Calculated properties

[MACE-MPA-0 (machine-learned potential)] Zr8AgAuGa2 (P422): bulk modulus K = 93 GPa
[PBEsol] PtHfSrBaO6 (Cm): bulk modulus K = 179 GPa